Computed values

compound, symmetry, theory, remark, highest-frequency Γ mode without LO–TO splitting [1/cm]
MoRu2Zn, Fm-3m, vdW-DF3-opt1, without LO-TO splitting, 232